| compound | space group | functional | result |
|---|---|---|---|
| orthorhombic perovskite KHgF₃ | - | r²SCAN | ΔHf -2.2 eV atom⁻¹ |
| Nd2ThPt2 | C2/m | r²SCAN | cell volume per atom 27 Å³ per atom |
| Ba1 Hf4 N6 | No. 10 | r²SCAN | K0 150 GPa |
| N2 Si1 Zn1 | No. 115 | r²SCAN | magnetic moment 0.0 Bohr magnetons per atom |
| B2 O11 Si4 | No. 2 | HSE | theoretical electronic band gap 7.1 eV |
| Al2 Be3 O8 Sr2 | No. 31 | r²SCAN | ΔHf -3.0 eV atom⁻¹ |
| Ca₈(OH)₁₄Te·H₂O | No. 8 | r2SCAN+rVV10 | theoretical electronic band gap 3.1 eV |
| Ce1 O6 Ru1 Sr2 | No. 14 | r²SCAN | ρ_calc 6.05 g/cc; formation energy with respect to competing phases 33 meV/atom; atomisation energy per atom 5.82 eV atom⁻¹ |
| Cs1 N4 Ni20 | No. 65 | r²SCAN | cell volume per atom 13 Å³ per atom |
| B2 Fe3 O6 | No. 58 | r²SCAN | shear modulus G 45 GPa; Young's modulus of elasticity 123 GPa |
| Pb1 Si23 | No. 156 | r²SCAN | shear modulus G 64 GPa; Young's modulus of elasticity 156 GPa |
| CdAlSbS | R3m | DD-RSH-CAM with spin-orbit coupling | theoretical electronic band gap 1.1 eV |